Compound, Case, Method, Remark, "Infrared intensity I_⊥ (per cell, field perpendicular to the surface plane) [km/mol]"
"clean Si(001)-2×1, with its top two layers of Ge", "band of the wag of AsH2 bonded to Ge (one mode per cell) at the reacting site after the step AsH3(g) → AsH2* + H* (at the two atoms of one dimer (bare Ge and bare Ge)), lateral cell size 2.4 nm²", rev-vdW-DF2, not checked against measurements; the product may have lower forms, 3.3